Computed values

Within HSE06 on r2SCAN geometries, a Ga atom (bonded to 4 O; 3.74 Å from the defect) at interstitial H (charge -1; as a hydroxyl; nearest metals In at 2.6 Å, In at 2.7 Å, In at 2.9 Å, Ga at 3.1 Å and In at 3.3 Å) in low-density non-crystalline InGaZnO4 (mass density 5.53 g/cm³) (remark: such values missed their lab check; a learned potential made the glass; metals trap two of the electrons, and in HSE06 such forms are almost never as stable as charge +1) is found to have a ⁷¹Ga quadrupolar coupling constant C_Q of -24.1 MHz.